{"formula": "wurtzite gallium nitride", "sg": "P6_3mc, #186", "case": "complex formed by a Mg-on-Ga substitution and a Cd-on-Ga substitution, spin magnetic moments of 2 and 1 μB in charge states 0 and -1, respectively", "xc": "DD-r²SCAN", "remark": "such values missed their lab check", "1D effective phonon energy ħΩ, charge 0, 0/-1 CCD [meV]": 29, "reorganisation energy λ for q = -1, starting at the q = 0 equilibrium geometry [eV]": 0.44, "HR factor, q = -1, starting at the q = 0 geometry": 9.7, "1D effective phonon energy ħΩ, charge -1, 0/-1 CCD [meV]": 37, "FWHM at 0 K of the luminescence from electron capture by a centre of charge 0 [eV]": 0.38}